Simulation summary

A defect pair of C-site F and Si-site Ge in 4H-carborundum (4H polytype, charge 0, spin 1/2, on the hexagonal site of Si and the quasi-cubic site of C, about C1 symmetry, nucleus: Si with 4 C at 1.89 to 1.90 Å, 2.66 Å from the atom with the most spin) was studied in DD-PBE0 on HSE06 geometries (remark: the isotropic part lacks core polarization), where its Si-29 contact hyperfine constant equals -18.0 MHz and its anisotropic part b of the silicon-29 hyperfine interaction (where A∥ = a + 2b) equals -1.99 MHz.

Se on Si's site next to Te on Si's site in diamond cubic Si in Fd-3m (charge +1, spin 1/2, about C3v symmetry, nucleus: Si with 4 Si at 2.35 to 2.36 Å, 3.87 Å from the atom with the most spin, mean of 3 alike) was studied in r²SCAN on HSE06 geometries (remark: probably depends on the cell's size; sensitive to the k-mesh; the isotropic part lacks core polarization), where its Si-29 contact hyperfine constant equals -14.8 MHz and its anisotropic part b of the silicon-29 hyperfine interaction (where A∥ = a + 2b) equals -0.79 MHz.

Within r²SCAN on HSE06 geometries, a defect pair of Si-site Ga and Si-site Mg in quartz (silicon(IV) oxide) in P3221 (charge 0, spin 1/2, about C1 symmetry, nucleus: Si with 4 O at 1.56 to 1.64 Å, 3.96 Å from the atom with the most spin) (remark: the isotropic part lacks core polarization) is found to have a Si-29 contact hyperfine constant of -0.08 MHz and an anisotropic part b of the silicon-29 hyperfine interaction (where A∥ = a + 2b) of -0.25 MHz.

Within r²SCAN on HSE06 geometries, Si-site Hg in zinc-blende Si0.5Ge0.5 (an ordered alloy, charge 0, spin 1, about C3v symmetry, nucleus: Si with 4 Ge at 2.40 Å, 5.97 Å from the atom with the most spin, mean of 6 alike) (remark: the ground state is unsure; the isotropic part lacks core polarization) is found to have a Si-29 contact hyperfine constant of -4.32 MHz and an anisotropic part b of the silicon-29 hyperfine interaction (where A∥ = a + 2b) of -1.26 MHz.

A defect pair of N-site C and Si-site P in sinoite (disilicon dinitride oxide) (charge +1, spin 1/2, about C1 symmetry, nucleus: Si with 1 O at 1.69 Å and 3 N at 1.71 Å, 4.29 Å from the atom with the most spin) was studied in PBEsol on HSE06 geometries (remark: the isotropic part lacks core polarization), where its Si-29 contact hyperfine constant equals -4.66 MHz and its anisotropic part b of the silicon-29 hyperfine interaction (where A∥ = a + 2b) equals -0.73 MHz.